First-principles data

| Crystal | Space group | System | Functional | Result |
|---|---|---|---|---|
| Mn2CoAl | F-43m | uniaxial strain ∥ [001]: -0.5% | MACE-MPA-0 (machine-learned potential) | strain energy per atom 0.101 meV per atom; σ_uniaxial (tensile > 0) -0.564 GPa |
| MgCu2GeTe4 | I-42m | - | DFT (r2SCAN) | lowest ω_opt(Γ) (< 0 if imaginary) 49.74 cm^-1 |
| YPdP | P6_3/mmc | (0001) biaxial strain, ε = +1% | OFR2 | calculated energy gap 0.00 eV |
| Zn2PdNi | P4/mmm | - | HISS | bulk modulus 154 GPa |
| Ba2CuO2F2 | I4/mmm | +1.8% shear deformation between [110] and [001] | SevenNet-l3i5 (machine-learned potential) | lowest ω_opt(Γ) (< 0 if imaginary) 81.62 cm^-1 |
| Sn4CO | P2/m | - | DFT (PBEsol) | lowest ω_opt(Γ) (< 0 if imaginary) -128.2 cm^-1 |
| Mg3ZnO2S2 | C2 | - | r²SCAN+rVV10 | calculated minimum vertical band gap 2.908 eV |
| ordered CuAlS0.5Se1.5 | C2 | - | DFT (PBEsol) | V/N 20.5 Å3/atom |
| kesterite Ag2ZnSiS4 | - | - | PET-OMAD-S (machine-learned potential) | V/N 20.2 Å3/atom |
| delafossite copper(I) aluminate | R-3m | (10-10) in-plane biaxial strain of +1.5%, no out-of-plane cell relaxation | DFT (r2SCAN) | strain energy per atom 6.972 meV per atom; mean in-plane normal stress in the tension-positive convention 7.642 GPa |
| CuMn2As2O8 | P-1 | lattice fixed to that of CuZn2As2O8 | DFT (PBEsol) | magnetic moment 0.69 μB/atom |
| Ti2C | P-3m1 | - | DFT (LDA) | DOS near EF (about ±0.2 eV) 0.728 states/eV per atom; average electron speed at the Fermi level 2.487 10⁵ m/s |
| NbRh | P4/mmm | - | DFT (r2SCAN) | lowest ω_opt(Γ) (< 0 if imaginary) 153.1 cm^-1 |
| distrontium stannate | P2_1/m | - | DFT (r2SCAN) | V/N 17.8 Å3/atom |
| Ga2Se2Te | R-3m | - | rVV10 | lowest ω_opt(Γ) (< 0 if imaginary) -45.22 cm^-1 |
| Cs3Br2I | P-3m1 | - | SevenNet-0 (machine-learned potential) | E_form -1.83 eV/atom |
| AgInSnTe4 | I-4 | - | M06-HF | calculated energy gap 5.92 eV |
| Hf4NiSi | I422 | - | optB88-vdW | calculated energy gap 0.00 eV |
| Cd5BeS4Se2 | Pmm2 | - | DFT (r2SCAN) | calculated minimum vertical band gap 1.566 eV |
| Pb3SnSTe3 | R3m | +2% [0001] uniaxial strain, lateral dimensions fixed | AM05 | strain energy per atom 2.382 meV per atom; σ_uniaxial (tensile > 0) 1.142 GPa |
| Li2CuSbS4 | I-4 | - | DFT (r2SCAN) | V/N 20.9 Å3/atom |
| Pd4AuCu | P4/mmm | - | PET-MAD-S 1.6 (machine-learned potential) | E_form -0.06 eV/atom |
| PdPt3Ag2S6 | C2/m | - | hybrid DFT (HSE06) | calculated energy gap 1.16 eV |
| Sc2Pd3In2 | R-3m | - | r²SCAN+SOC | DOS near EF (about ±0.2 eV) 0.381 states/eV per atom |